Calculated properties

Task: estimate the rev-vdW-DF2 result for the band of the Si-O stretch of OH bonded to Si (mixed with the bend of OH bonded to Si; motion of the slab's own bonds; 10 modes per cell) at the reacting site before the step O-H* + HfCp2Cl2 → O-Hf(C5H5)2Cl* + HCl on Q³ α-cristobalite SiO₂(101) surface (4.9 SiOH nm⁻²) (cell area 1.6 nm²) (remark: not checked against measurements).
Answer: integrated IR absorption intensity per cell, polarised along the surface normal 710 km/mol

Q: What does r²SCAN ΔSCF on r²SCAN+rVV10 geometries give for a C atom (in C7H12HfNO; bonded to H, 2 C and Hf; one of 5 alike) of the adsorbed product of the step O-Hf(C5H5)(NMe2)2* + H2O → O-Hf(C5H5)(NMe2)(OH)* + HNMe2 (earlier: HfCp(NMe2)3 binds at O-H and loses NMe2 as HNMe2) on hydroxylated m-HfO₂(001) at a bridging OH coverage of 7.6 nm⁻² (adsorbed at an areal density of 0.95/nm²) (remark: not checked against measurements; the product may have lower forms)?
A: The C 1s core-level shift (CLS) referenced to the C atom with H, 2 C and Hf neighbors in an isolated HfCp(NMe2)3 molecule is 0.02 eV, the initial-state part of the C 1s shift (relative to C bonded to H, 2 C and Hf in gaseous HfCp(NMe2)3) is 0.89 eV and the ΔBE_fs(C 1s) relative to C bonded to H, 2 C and Hf in gas-phase HfCp(NMe2)3 is -0.87 eV.